Calculated properties

Calculations on the reaction NH* → H* + N* on Ni/Si-terminated NiSi(111) with RPBE//rev-vdW-DF2 yield an E$_a$ from the adsorbed reactant of 1.48 eV.
Calculations on cubic Al1 Li2 Rh1 in No. 216 with RPBE + Boltzmann transport with electron-phonon scattering (remark: the same calculation in r2SCAN missed its lab check) yield a resistivity due to electron-phonon scattering at 295 K of 7.62 μΩ·cm and a phonon-limited electron mean free path at 295 K, calculated as ρλ divided by the phonon-limited resistivity of 13.0 nm.
With DFT-r2SCAN, we obtain for the Ga$_{Si}$-Al$_{Si}$ associate in silicon-I (in its lowest form at each charge) a lowest principal elastic dipole moment at charge 0 (positive sign: defect expands the lattice) of -3.1 eV, an intermediate principal elastic dipole component, charge 0 (sign convention: positive = expansive) of 10.1 eV and a maximum eigenvalue of the elastic dipole tensor P$_{ij}$ for q = 0 (positive = expansive) of 10.1 eV.
With DFT-r2SCAN, we obtain for interstitial N in NiAl in Pm-3m (under 1 bar of N2, if no compound forms) (remark: not checked against measurements) a log10 of the nitrogen solubility (atoms per host atom) at 100 °C of -24.6, a log10 of the nitrogen solubility (atoms per host atom) at 400 °C of -15.5 and a log10 of the nitrogen solubility (atoms per host atom) at 800 °C of -11.2.
With HSE06 ΔSCF on r2SCAN geometries, we obtain for a metal with a share of the trapped electrons at interstitial H (charge -1; with two electrons trapped on metals) in amorphous 2:1:2 indium-gallium-zinc oxide (remark: not checked against measurements; a learned potential made the glass; most sites may ionize in a larger cell; some sites aren't minima in HSE06; most sites include a lasting rearrangement of the glass; most sites are probably less stable than at charge +1) a site-to-site variation (1σ) in the In 3d core-level shift across the 19 sites where the atom in question is In of 0.27 eV.
Calculations on wurtzite Al$_{0.75}$Sc$_{0.25}$N doped with 8.33% B on the cation sites ((0001) film at +2% biaxial strain, one quasi-random Al32Sc12B4N48 cell, single domain) with r2SCAN+rVV10 (remark: this method missed its lab check) yield a d$_{33}$,f along the film normal of 14.43 pm/V.
With ωB97M-V//ωB97X-D3(BJ), we obtain for gaseous AsCl(OEt) (name: chloro(ethoxo)arsenic) (remark: not checked against measurements) an AIE of 7.60 eV.
Calculations on the 24 In atoms in InGaZnO$_4$ (amorphous, low density, 4.75 g/cm³) (defect-free, quenched sample 4) with DFT-r2SCAN (remark: not checked against measurements; a learned potential made the glass) yield a width (standard deviation) of the distribution of initial-state 1s shifts over indium atoms of 0.35 eV, a min. In 1s ΔE$_B$ (initial state, vs. mean) of -0.71 eV and a largest upward shift of the In 1s core-level binding energy from its site-averaged value (initial-state model) of 0.71 eV.
With transition-state theory on optB88-vdW//r2SCAN+rVV10, we obtain for the reaction Ru(EtCp)2 → C14H17Ru* + H* (by C-H scission, on the surface's metal atoms; Ru(EtCp)2 = bis(ethylcyclopentadienyl)ruthenium) at a full inhibitor layer of 3-hexyne (bound by hexyne → C6H9* + ½ H2; 2.8 per nm²), less one molecule per cell, on bare TiN(100) slab (1.78 nm² cell, gas at 10 Pa) (remark: not checked against measurements; its electronic state is in doubt; with estimated vibrations) an Arrhenius activation energy of the reaction from the adsorbed state at 250 °C of 1.70 eV, a log10[k(250 °C)/s⁻¹] for the adsorbed precursor state reacting of -2.9, a log10(k_−1/s⁻¹) for the reverse step at 250 °C of 6.5 and a log10 of the reactive uptake coefficient at 250 °C of -10.4.
Calculations on the surface reaction between Zn(C$_2$H$_5$)* and IrF$_6$* giving Zn(C$_2$H$_5$)F* and IrF$_5$* on iridium (111) with harmonic transition-state theory on r2SCAN+rVV10//rev-vdW-DF2 (remark: the same calculation in rev-vdW-DF2 missed its lab check on barriers; a lower minimum lies just before the saddle) yield a log10(k$_f$/s⁻¹) at 200 °C, per site at unit coverages of 6.5, a log10(k$_f$/s⁻¹) at 300 °C, per site at unit coverages of 7.7 and a log10(k$_f$/s⁻¹) at 400 °C, per site at unit coverages of 8.5.
With r2SCAN+rVV10, we obtain for the reaction Si-N + HF → Si-F + H-N of one molecule with one Si-N bond in non-crystalline Si$_4$O$_5$N$_2$ (at one 1.73 Å bond picked as typical, with the attacked Si bonded to 2 O and 2 N, and the leaving N to 3 Si at angles of 107° and 129° to the bond, with the molecule beside it, before it reacts) (remark: a learned potential made the glass) a Si(attacked)–N(leaving) distance of 1.73 Å, a distance of the molecule's fluorine atom from the attacked silicon atom of 2.90 Å, a distance between the F of the molecule and the transferred H of 0.95 Å and a distance d(N–H) between the leaving and transferred atoms of 3.83 Å.
With RPBE//rev-vdW-DF2, we obtain for the (11-21) surface of TaSi2 in P6422 (outer planes as cut: Si/TaSi/Si/TaSi at depths of 0.0/0.1/1.5/1.6 Å) (remark: not checked against measurements) an E$_{vac}$ − E$_F$ of 4.25 eV. In the lab, TaSi2 (P6222) shows a work function of 4.71 eV (298 K).
With r2SCAN+rVV10, we obtain for a vacuum-separated Hf$_{0.5}$Zr$_{0.5}$O$_2$ (111) slab containing 3 cation planes and constructed from the non-centrosymmetric orthorhombic structure (space group Pca2_1) (polar axis c, Hf and Zr in alternate planes, in-plane lattice relaxed, with areas as cut, bare) (remark: not checked against measurements) an E(parent bulk) − E(monoclinic P21/c bulk) of 38.7 meV per cation and a vacuum level difference between the polar faces (positive minus negative) of -1.20 eV.
Calculations on the H$_{i}$-Al$_{Hf}$ associate in monoclinic hafnia (charge 0, atom: Al with 6 O at 1.87 to 2.18 Å, part of the defect) with HSE06 ΔSCF on r2SCAN geometries (remark: such values missed their lab check, which had only other elements) yield a ΔE$_B$(Al 2p) relative to Al_Hf (q = -1) of 0.24 eV.
Calculations on an O atom (bonded to 1 In, 1 Ga and 2 Zn at 1.84 to 2.26 Å) in amorphous In-Ga-Zn oxide (In:Ga:Zn = 3:1:2) (defect-free, quenched sample 6) with HSE06 on r2SCAN geometries (remark: such values missed their lab check; a learned potential made the glass; the sign means little, as η is near 1) yield a C_Q(¹⁷O) of 4.13 MHz.
With LAK on r2SCAN geometries, we obtain for an O vacancy (charge +1; the missing O was bonded to 1 In, 1 Ga and 1 Zn; nearest metals In at 1.9 Å, Zn at 2.3 Å, Ga at 2.6 Å, In at 3.0 Å and In at 3.2 Å) in amorphous 2:3:1 indium-gallium-zinc oxide (remark: not checked against measurements; a learned potential made the glass; this form is never the stable one in HSE06) a standard deviation of the complete electron paramagnetic resonance line shape from hyperfine coupling to indium, gallium and hydrogen nuclei of 709.8 mT, an rms width of the whole ESR spectrum from In, Ga and H hyperfine coupling with the dominant nucleus omitted of 10.8 mT and a spin participation ratio (as a fraction of a cell of about 170 atoms) of 0.024.
Calculations on the intermediate in the aqueous cleavage of the Zn-O bond of Zn(OH)(H2O)2-OGa(OH)2(H2O) (a cluster model of an oxide of In, Ga, Zn or Sn, such as IGZO or ITO) by HF with H3O⁺ (3 further explicit waters, etchant at 1 mol/L, its parts already together, a path on which the metal first binds the new group; at this point: with the bond whole and a new group other than water on the metal) with ωB97M-V/SMD//B3LYP-D4 yield a WBI(Zn–O_leaving) of 0.15, an IAO-derived charge of the zinc center of 1.58 e, an intrinsic atomic orbital (IAO) charge of the departing oxygen of -0.96 e and a Wiberg bond order (WBO) of the new zinc–fluorine bond of 0.13.
Calculations on the initial uptake of bis(ethylcyclopentadienyl)ruthenium after the inhibitor trimethoxy(propyl)silane (100 Pa; a layer with a one-molecule gap in each cell wherever it stays) on pristine Ru(0001) compared to a-SiO$_2$ with a surface OH density of 4.1 per nm² (precursor at 10 Pa) with transition-state theory on optB88-vdW//r2SCAN+rVV10 (no better than guessing on published processes) (remark: r2SCAN+rVV10 missed its lab check on sticking probabilities; first steps on ideal surfaces, not a film's selectivity; one patch of a glass that a learned potential made; the slab has a lower form; this approach missed its lab check on selectivity) yield a log10 of the uptake selectivity for Ru(0001) over SiO$_2$ (ratio of rates) at 250 °C of 19.7 and a log10 of the uptake selectivity for Ru(0001) over SiO$_2$ (ratio of rates) at 350 °C of 17.1.
With HSE06 on r2SCAN+rVV10 geometries, we obtain for La in place of Hf paired with a vacancy of O at the 180° domain wall on (010) in polar orthorhombic (Pca21) HfO2 (with the tetragonal pattern reversed and the polar layers in register, which is locally Pbca, charge +1, defect at (0, 0, 0) and (-0.25, -0.25, -0.25) of the non-polar parent's cell, 3-fold O site, one defect per 53 Å² of wall) (remark: not checked against measurements; the defect changes its form as the wall passes; uncorrected for its images' field, which can attract the wall) an energy difference between the two domains (absolute value) of 1.267 eV.
With ωB97M-V/C-PCM//B3LYP-D4, we obtain for the aqueous oxidation of the Si-Si bond of Si(SiH3)2(OH)-SiH3 (a cluster model of silicon) by ClO⁻ (3 further explicit waters, etchant at 1 mol/L, multistep oxidation) (remark: this method missed its lab check) a Gibbs energy of activation at 25 °C taken as the largest increase from the reactants or any preceding minimum of 39.4 kJ/mol and a base-10 logarithm of the per-bond Eyring rate in s⁻¹ at 25 °C and an etchant concentration of 1 mol L⁻¹ of 5.9.
With r2SCAN+rVV10, we obtain for MoCl5 adsorbed on a full inhibitor layer of 3-hexyne (bound by hexyne → C6H9* + ½ H2; 3.2 per nm²) on bare Ru(0001) (1.57 nm² cell) (remark: the adsorbed precursor is ionized, so this holds only at about one per cell) a closest approach of the molecule's Mo to any inhibitor H atom of 2.97 Å, a precursor Mo height above the top non-hydrogen atom of the undisturbed layer of 2.4 Å and a Q$_{Bader}$(adsorbate) of -0.75 e.
With ωB97M-V//r2SCAN+rVV10, we obtain for the reaction N-H* + SiMe3(NMe2) → N-SiMe3* + HNMe2 (SiMe3(NMe2) = (dimethylamino)trimethylsilane) on AlN(0001) with θ(NH$_2$) = 0.75 and θ(NH$_3$) = 0.25 per top-layer Al atom (1.00 nm² cell) (remark: r2SCAN+rVV10 missed its lab check on barriers; a lower path may exist; the polar slab has an unscreened field) a transition-state energy relative to the adsorbed state of 2.67 eV and an apparent barrier (transition state vs. separated reactants) of 2.00 eV.
Calculations on the gas-phase dissociation BF3(NCMe) → BF3 + MeCN (NCMe: acetonitrile) with CCSD(T)//ωB97X-D3(BJ) (remark: not checked against measurements) yield a 0 K bond dissociation energy of 0.29 eV.
With rev-vdW-DF2, we obtain for the reaction CH2C(C)CH* → CH2CC* + CH* on Ru/Si-terminated CsCl-type RuSi(110) a C–C distance at the transition state (breaking bond) of 1.93 Å, a ν$_{imag}$ of the transition state (magnitude, slab frozen) of 442 cm-1, a net Bader charge of the adsorbate at the transition state of -2.00 e and a zero-point energy correction to the forward activation energy of -0.11 eV.